Simulation summary

compound  space group  case  method  remark  result
TaN  P-62m  Na migration by the interstitial mechanism  r2SCAN meta-GGA  not checked against measurements  migration barrier within the (001) plane 1.48 eV; migration barrier in all three dimensions 1.75 eV
rhodium monosilicide  Pnma  vacancy-mediated migration of Al, substitutional on the Si site, paired with a Si vacancy, b < a < c setting  optB86b-vdW on r2SCAN geometries  not checked against measurements; activation energies built on it missed their lab check  diffusion barrier along [010] 0.89 eV; upper-bound activation energy for migration in three dimensions 1.76 eV; maximum saddle-point energy of the dopant-moving jumps, with the lowest dopant–vacancy pair as zero 0.81 eV
trimolybdenum silicide  Pm3̄n  vacancy-mediated migration of Ni, occupying the Mo lattice site, associated with a missing Mo atom  r2SCAN meta-GGA  not checked against measurements; an upper bound; activation energies built on it missed their lab check  migration barrier in all three dimensions 2.07 eV; maximum saddle-point energy of the dopant-moving jumps, with the lowest dopant–vacancy pair as zero 0.95 eV
pentatitanium trisilicide  P6₃/mcm  Cd interstitial migration  optB86b-vdW on r2SCAN geometries  not checked against measurements; a structure wasn't relaxed in its final electronic state  diffusion barrier along [001] 1.24 eV; upper-bound activation energy for migration in three dimensions 4.22 eV; dissolution energy of Cd at the rate-limiting saddle point (reference: bulk cadmium) 3.47 eV; energy cost of the true interstitial over the most stable form, where it replaces a host atom on its site 0.50 eV; migration barrier for purely interstitial diffusion, without occupying a host lattice site 0.74 eV
AlTiN₂  I4₁/amd  Fe interstitial migration, ordered phase of the alloy  RPBE on r2SCAN geometries  not checked against measurements  diffusion barrier along [100] 0.89 eV; migration barrier in all three dimensions 1.12 eV; dissolution energy of Fe at the rate-limiting saddle point (reference: bulk iron) 7.32 eV
diffusion of the interstitial B along the coincidence interface of tetragonal MoSi2(110) with Ti-terminated TiN(111)  -  periodic interface cell with 4:9 surface cells, 0.1° between the lattices, TiN strain 0.9% × 0.6%  DFT (PBEsol)  the same calculation in r2SCAN missed its lab check; an idealized interface  diffusion barrier along [1̄11] 2.40 eV; Ea for in-plane migration perpendicular to [1̄11] 2.40 eV; minimum migration barrier over directions, relative to the bulk value 0.45 eV; migration barrier in the easiest direction minus the bulk's, plus the segregation energy -1.03 eV
diffusion of the pair of substitutional W and a vacancy on Si sites in bulk MnP-type NiSi  -  -  DFT (PBEsol)  not checked against measurements  migration activation energy 1.37 eV